First-principles data

formula; space group; system; method; remark; result; experiment
ordered PbZr0.5Ti0.5O3; Pmm2, orthorhombic; neutral vacancy on the O sublattice (next to 2 Zr), supercell of 30 atoms; PBEsol; -; "average nearest-neighbor outward relaxation at the defect site 0.024 Å; maximum change in position of a host atom 0.155 Å"; -
I2Te2Th; C2/m, monoclinic; neutral vacancy on the Th sublattice, supercell size: 30 atoms, reference: pure elements; r2SCAN+D3(BJ); -; ΔE_f 7.00 eV; -
In3SSe2; Cm, monoclinic; -; PET-OMat-S+D3(BJ) (machine-learned potential); -; lowest ω_opt(Γ) (< 0 if imaginary) 35.03 cm^-1; -
ordered Ge0.25Si0.75; P2/m, monoclinic; (001)-oriented surface, H-terminated 20.1 Å slab; r2SCAN; -; electron affinity (EA) 3.73 eV; -
hcp copper; -; (0001)-oriented surface, 16.5 Å thick film; r2SCAN; doubtful; E_vac − E_F 4.79 eV; Cu (Fm-3m): work function = 4.7 eV (approximate value, photoelectric)
aluminum (Al); Fm-3m, cubic; substitutional Pb dopant, 6.25% Pb doping; PBEsol; -; mean density of states in a window of roughly ±0.4 eV centred on E_F 0.399 states/eV per atom; -
ordered Zn0.75Cd0.25Te; P-43m, cubic; -; PBE+D3; -; enthalpy of mixing ΔH_mix from the F-43m end members CdTe and ZnTe 9.322 meV/atom; -
ZrTi2VC4; Pmmm; Mn substituting for V, 1 in 4; PBE; -; "length of lattice vector a 3.099 Å; b 4.420 Å; c 6.192 Å; average bond length at the dopant site (6 nearest neighbors) 2.142 Å; volumetric strain based on volume per atom -0.108 %"; -
ordered In0.75Ga0.25Se0.75S0.25; P3m1, trigonal; neutral vacancy on the S sublattice, supercell size: 32 atoms, reference: pure elements; PET-OMat-S+D3(BJ) (machine-learned potential); -; ΔE_f 2.92 eV; -
B4C2La; Amm2, orthorhombic; neutral vacancy on the La sublattice, supercell size: 28 atoms, reference: pure elements; PBE; -; ΔE_f 1.23 eV; -
NaBeAs; P63/mmc; (11-20) surface, 7.6 Å film; HSEsol; -; calculated smallest valence-to-conduction band gap at the same k-point 2.301 eV; -
GaInO3; R3c, rhombohedral; neutral In-on-Ga antisite, supercell size: 40 atoms, reference: pure elements; PBEsol; -; ΔE_f 1.02 eV; -
ZrSnSe2S2; -; sheet; PBE; doubtful: it includes the strain energy of another functional's geometry; formation energy from the elements -0.82 eV per atom; -
ordered ZnSe0.25Te0.75; Cm, monoclinic; -; PET-MAD-S 1.6 (machine-learned potential); -; volume per atom 27.1 A^3/atom; -
AlGa2O6Ti; R3, rhombohedral; -; PBEsol; -; magnetic moment per atom 0.10 Bohr magnetons per atom; -
AlB2N3; I-4m2, tetragonal; (100)-oriented surface, 4.1 Å thick film; PBE; -; "average distance from each atom to its closest neighbor 1.588 Å; z_max − z_min of the slab's atomic positions 2.848 Å; minimum interatomic distance 1.519 Å"; -